Simulation summary

C [Fd-3m], B on C's site next to O on C's site, charge -2, spin 1/2, about C1 symmetry, nucleus: C with 4 C at 1.47 to 1.55 Å, 1.47 Å from the atom with the most spin, the lower in isotropic coupling's size of 2 such / HSE06 / ¹³C hyperfine tensor eigenvalue with the smallest absolute value: -24.2 MHz / ¹³C hyperfine tensor eigenvalue with the second-largest absolute value: -26.7 MHz / largest-magnitude principal value of the ¹³C hyperfine tensor: -27.4 MHz / core-polarization correction to the ¹³C Fermi-contact hyperfine coupling: 3.44 MHz
4H-CSi, magnesium–nitrogen complex (Mg_Si–N_C), 4H polytype, charge +1, spin 1, on the hexagonal site of C and the quasi-cubic site of Si, about Cs symmetry, nucleus: C with 3 Si at 1.85 to 1.87 Å and 1 Mg at 2.13 Å, with the most spin, mean of 2 alike / HSE06 / ¹³C hyperfine tensor eigenvalue with the smallest absolute value: -2.10 MHz / ¹³C hyperfine tensor eigenvalue with the second-largest absolute value: -3.21 MHz / largest-magnitude principal value of the ¹³C hyperfine tensor: 60.9 MHz / core-polarization correction to the ¹³C Fermi-contact hyperfine coupling: -24.9 MHz
monoclinic O2Zr, carbon–carbon complex (C_O–C_O), charge +1, spin 1/2, on the O site with 3 Zr at a mean 2.09 Å and the O site with 3 Zr at a mean 2.09 Å, about C1 symmetry, nucleus: C with 1 C at 1.29 Å and 3 Zr at 2.33 to 2.67 Å, part of the defect and with the most spin / HSE06 / ¹³C hyperfine tensor eigenvalue with the smallest absolute value: -19.2 MHz / ¹³C hyperfine tensor eigenvalue with the second-largest absolute value: -22.5 MHz / largest-magnitude principal value of the ¹³C hyperfine tensor: 37.3 MHz / core-polarization correction to the ¹³C Fermi-contact hyperfine coupling: -19.1 MHz
monoclinic HfO2 [P21/c], C on O's site next to Sc on Hf's site, charge +1, spin 1, on the O site with 3 Hf at a mean 2.08 Å, about C1 symmetry, nucleus: C with 1 O at 1.32 Å, 1 Sc at 2.31 Å and 2 Hf at 2.45 to 2.46 Å, part of the defect and with the most spin / HSE06 (remark: the ground state is unsure) / ¹³C hyperfine tensor eigenvalue with the smallest absolute value: -12.3 MHz / ¹³C hyperfine tensor eigenvalue with the second-largest absolute value: 73.3 MHz / largest-magnitude principal value of the ¹³C hyperfine tensor: 87.1 MHz / core-polarization correction to the ¹³C Fermi-contact hyperfine coupling: -67.3 MHz
h-BN [No. 194], carbon–carbon complex (C_B–C_N), at the measured lattice, charge -1, spin 1/2, about C2v symmetry, nucleus: C with 1 C at 1.40 Å and 2 B at 1.48 Å, part of the defect, 1.4 Å from the atom with the most spin / HSE06 / ¹³C hyperfine tensor eigenvalue with the smallest absolute value: -24.8 MHz / ¹³C hyperfine tensor eigenvalue with the second-largest absolute value: -27.7 MHz / largest-magnitude principal value of the ¹³C hyperfine tensor: -28.5 MHz / core-polarization correction to the ¹³C Fermi-contact hyperfine coupling: 3.59 MHz